According to r2SCAN, tetragonal ZrO2:Ge (P42/nmc, Ge at 6.25% of cations) (clamped to the polar phase's (001) plane at -3% biaxial strain, in its own lowest orientation, one quasi-random Zr30Ge2O64 cell) (remark: not checked against measurements) has a pseudocubic short-axis length of 4.901 Å, an intermediate pseudocubic lattice constant of 5.159 Å and a length of the longest pseudocubic cell edge of 5.308 Å.

At the LDA level, t-HfO2:Ca (P42/nmc) with 6.25% Ca on the cation sublattice and 3.12% charge-compensating V_O on the O sublattice (clamped to the polar phase's (001) plane at 0% biaxial strain, in its own lowest orientation, one quasi-random Hf30Ca2O62 cell) (remark: not checked against measurements; the tetragonal cell is distorted, and is tetragonal only on average) shows a pseudocubic short-axis length of 4.981 Å, an intermediate pseudocubic lattice constant of 5.031 Å and a length of the longest pseudocubic cell edge of 5.190 Å.

At the HSE06 level, yttrium-doped tetragonal ZrO2 (P42/nmc) with a dopant cation fraction of 6.25%, compensating oxygen vacancies at a site fraction of 1.56% and the dopants filling neighboring cation planes one by one along the polar phase's c direction (stress-free, Zr30Y2O63 cell) (remark: not checked against measurements) shows a pseudocubic short-axis length of 5.090 Å, an intermediate pseudocubic lattice constant of 5.094 Å and a length of the longest pseudocubic cell edge of 5.184 Å.

At the LDA level, Y-Ta co-doped m-Hf0.5Zr0.5O2 (P21/c), 6.25 cat% Y and 6.25 cat% Ta (clamped to the polar phase's (001) plane at -2% biaxial strain, in its own lowest orientation, one quasi-random Hf14Zr14Y2Ta2O64 cell) (remark: not checked against measurements) shows a pseudocubic short-axis length of 4.907 Å, an intermediate pseudocubic lattice constant of 5.098 Å and a length of the longest pseudocubic cell edge of 5.316 Å.

At the LDA level, the P21/c phase of HfO2 (clamped to the polar phase's (011) plane at +2% biaxial strain, in its own lowest orientation) (remark: not checked against measurements) shows a pseudocubic short-axis length of 4.853 Å, an intermediate pseudocubic lattice constant of 4.963 Å and a length of the longest pseudocubic cell edge of 5.286 Å.

At the r²SCAN+rVV10 level, tetragonal (P42/nmc) HfO2 with Al on 6.25% of the cation sites and Ta on 6.25% of the cation sites (clamped to the polar phase's (001) plane at -2% biaxial strain, in its own lowest orientation, one quasi-random Hf28Al2Ta2O64 cell) (remark: not checked against measurements; the tetragonal cell is distorted, and is tetragonal only on average) shows a pseudocubic short-axis length of 4.880 Å, an intermediate pseudocubic lattice constant of 5.129 Å and a length of the longest pseudocubic cell edge of 5.252 Å.

According to PBEsol, Ti-doped monoclinic ZrO2 (P21/c) with 6.25% of cation sites substituted (clamped to the polar phase's (001) plane at -3% biaxial strain, in its own lowest orientation, one quasi-random Zr30Ti2O64 cell) (remark: not checked against measurements) has a pseudocubic short-axis length of 4.879 Å, an intermediate pseudocubic lattice constant of 5.091 Å and a length of the longest pseudocubic cell edge of 5.399 Å.

According to LDA, the P21/c phase of ZrO2 (clamped to the polar phase's (111) plane at +3% biaxial strain, in its own lowest orientation) (remark: not checked against measurements) has a pseudocubic short-axis length of 4.944 Å, an intermediate pseudocubic lattice constant of 5.100 Å and a length of the longest pseudocubic cell edge of 5.322 Å.

According to r²SCAN+rVV10, La-Nb co-doped m-ZrO2 (P21/c), 6.25 cat% La and 6.25 cat% Nb (clamped to the polar phase's (001) plane at -2% biaxial strain, in its own lowest orientation, one quasi-random Zr28La2Nb2O64 cell) (remark: not checked against measurements) has a pseudocubic short-axis length of 4.995 Å, an intermediate pseudocubic lattice constant of 5.187 Å and a length of the longest pseudocubic cell edge of 5.456 Å.

According to r2SCAN, t-HfO2:Gd (P42/nmc) with 6.25% Gd on the cation sublattice and 1.56% charge-compensating V_O on the O sublattice (clamped to the polar phase's (001) plane at -1% biaxial strain, in its own lowest orientation, one quasi-random Hf30Gd2O63 cell) (remark: not checked against measurements; the tetragonal cell is distorted, and is tetragonal only on average) has a pseudocubic short-axis length of 4.999 Å, an intermediate pseudocubic lattice constant of 5.141 Å and a length of the longest pseudocubic cell edge of 5.214 Å.

According to LDA, the antipolar Pbca phase of Hf0.5Zr0.5O2 (clamped to the polar phase's (111) plane at -3% biaxial strain, in its own lowest orientation, one quasi-random Hf16Zr16O64 cell) (remark: not checked against measurements) has a pseudocubic short-axis length of 4.923 Å, an intermediate pseudocubic lattice constant of 4.963 Å and a length of the longest pseudocubic cell edge of 5.132 Å.

At the r2SCAN level, Ti-doped monoclinic ZrO2 (P21/c) with 3.12% of cation sites substituted (stress-free, one quasi-random Zr31TiO64 cell) (remark: not checked against measurements) shows a pseudocubic short-axis length of 5.144 Å, an intermediate pseudocubic lattice constant of 5.214 Å and a length of the longest pseudocubic cell edge of 5.326 Å.

At the r²SCAN+rVV10 level, polar orthorhombic Hf0.5Zr0.5O2 (space group 29) with cation-site La at 6.25% and compensating O vacancies on 1.56% of the O sublattice (clamped to the polar phase's (001) plane at -1% biaxial strain, in its own lowest orientation, one quasi-random Hf15Zr15La2O63 cell) (remark: not checked against measurements) shows a pseudocubic short-axis length of 5.015 Å, an intermediate pseudocubic lattice constant of 5.143 Å and a length of the longest pseudocubic cell edge of 5.228 Å.

At the r2SCAN level, polar orthorhombic Hf0.5Zr0.5O2 (space group 29) with cation-site Y at 6.25% and compensating O vacancies on 1.56% of the O sublattice (clamped to the polar phase's (001) plane at +1% biaxial strain, in its own lowest orientation, one quasi-random Hf15Zr15Y2O63 cell) (remark: not checked against measurements) shows a pseudocubic short-axis length of 5.045 Å, an intermediate pseudocubic lattice constant of 5.117 Å and a length of the longest pseudocubic cell edge of 5.331 Å.

At the LDA level, Ti-doped monoclinic HfO2 (P21/c) with 12.5% of cation sites substituted (clamped to the polar phase's (111) plane at +2% biaxial strain, in its own lowest orientation, one quasi-random Hf28Ti4O64 cell) (remark: not checked against measurements) shows a pseudocubic short-axis length of 4.848 Å, an intermediate pseudocubic lattice constant of 5.018 Å and a length of the longest pseudocubic cell edge of 5.226 Å.

According to PBEsol, antipolar o-Hf0.5Zr0.5O2 (Pbca) with Ti substituted at 6.25% of the cation sites (clamped to the polar phase's (111) plane at +2% biaxial strain, in its own lowest orientation, one quasi-random Hf15Zr15Ti2O64 cell) (remark: not checked against measurements) has a pseudocubic short-axis length of 5.039 Å, an intermediate pseudocubic lattice constant of 5.082 Å and a length of the longest pseudocubic cell edge of 5.266 Å.

According to r2SCAN, antipolar orthorhombic (Pbca) Hf0.5Zr0.5O2 with Ga on 6.25% of the cation sites and compensating vacancies on 1.56% of the O sites (clamped to the polar phase's (111) plane at +1% biaxial strain, in its own lowest orientation, one quasi-random Hf15Zr15Ga2O63 cell) (remark: not checked against measurements) has a pseudocubic short-axis length of 5.038 Å, an intermediate pseudocubic lattice constant of 5.099 Å and a length of the longest pseudocubic cell edge of 5.255 Å.

At the r2SCAN level, tetragonal (P42/nmc) Hf0.5Zr0.5O2 with Sn on 6.25% of the cation sites (clamped to the polar phase's (001) plane at -2% biaxial strain, in its own lowest orientation, one quasi-random Hf15Zr15Sn2O64 cell) (remark: not checked against measurements; the tetragonal cell is distorted, and is tetragonal only on average) shows a pseudocubic short-axis length of 4.946 Å, an intermediate pseudocubic lattice constant of 5.170 Å and a length of the longest pseudocubic cell edge of 5.286 Å.

According to LDA, P42/nmc-phase ZrO2 with 3.12% La and 3.12% Al cation substitution, compensated by vacancies on 1.56% of the O sites (stress-free, one quasi-random Zr30LaAlO63 cell) (remark: not checked against measurements) has a pseudocubic short-axis length of 5.056 Å, an intermediate pseudocubic lattice constant of 5.063 Å and a length of the longest pseudocubic cell edge of 5.076 Å.

According to r2SCAN, P21/c ZrO2 with N substituting on 3.12% of anion sites, charge-balanced by O vacancies at 1.56% site concentration (clamped to the polar phase's (001) plane at -2% biaxial strain, in its own lowest orientation, Zr32O61N2 cell) (remark: not checked against measurements) has a pseudocubic short-axis length of 4.973 Å, an intermediate pseudocubic lattice constant of 5.176 Å and a length of the longest pseudocubic cell edge of 5.409 Å.

According to LDA, antipolar o-HfO2 (Pbca) with Ti substituted at 6.25% of the cation sites (clamped to the polar phase's (111) plane at 0% biaxial strain, in its own lowest orientation, one quasi-random Hf30Ti2O64 cell) (remark: not checked against measurements) has a pseudocubic short-axis length of 4.939 Å, an intermediate pseudocubic lattice constant of 4.987 Å and a length of the longest pseudocubic cell edge of 5.166 Å.

At the r2SCAN level, t-HfO2:In (P42/nmc) with 6.25% In on the cation sublattice and 1.56% charge-compensating V_O on the O sublattice (stress-free, one quasi-random Hf30In2O63 cell) (remark: not checked against measurements; the tetragonal cell is distorted, and is tetragonal only on average) shows a pseudocubic short-axis length of 5.069 Å, an intermediate pseudocubic lattice constant of 5.093 Å and a length of the longest pseudocubic cell edge of 5.202 Å.

According to LDA, antipolar o-Hf0.5Zr0.5O2 (Pbca) with Si substituted at 6.25% of the cation sites (clamped to the polar phase's (001) plane at 0% biaxial strain, in its own lowest orientation, one quasi-random Hf15Zr15Si2O64 cell) (remark: not checked against measurements) has a pseudocubic short-axis length of 4.972 Å, an intermediate pseudocubic lattice constant of 4.979 Å and a length of the longest pseudocubic cell edge of 5.227 Å.

According to PBEsol, tetragonal (P42/nmc) HfO2 with Dy on 12.5% of the cation sites and compensating vacancies on 3.12% of the O sites (stress-free, one quasi-random Hf28Dy4O62 cell) (remark: not checked against measurements; the tetragonal cell is distorted, and is tetragonal only on average) has a pseudocubic short-axis length of 5.102 Å, an intermediate pseudocubic lattice constant of 5.105 Å and a length of the longest pseudocubic cell edge of 5.123 Å.